Task: estimate the HSE06 result for NiHf8Te6 in Pmmn.
Answer: largest unsigned sphere-projected magnetic moment among nickel sites 0.12 μB